Computed values

1. germanium-I, Ga_Ge-N_Ge associate, at the measured lattice, charge -1, spin 1/2, about C3v symmetry, nucleus: Ge with 4 Ge at 2.45 to 2.47 Å, 6.36 Å from the atom with the most spin, mean of 6 alike: HSE06 (remark: the cell is far too small for this state; sensitive to the k-mesh; the isotropic part lacks core polarization) isotropic ⁷³Ge hyperfine constant -16.7 MHz, uniaxial part (A∥ − A_iso)/2 of the Ge-73 hyperfine tensor -0.41 MHz
2. rutile GeO2 in P42/mnm, As on Ge's site next to Si on Ge's site, charge 0, spin 1/2, about C2v symmetry, nucleus: Ge with 6 O at 1.87 to 1.92 Å, 2.93 Å from the atom with the most spin: DD-PBE0 on HSE06 geometries (remark: this charge is never the stable one; the isotropic part lacks core polarization) isotropic ⁷³Ge hyperfine constant -21.5 MHz, uniaxial part (A∥ − A_iso)/2 of the Ge-73 hyperfine tensor 0.04 MHz